Simulation summary

Crystal  Symmetry  Method  Formation energy from the elements [eV per atom]
EuSO$_{4}$  I4$_{1}$/a, No. 88  r2SCAN+rVV10  -2.39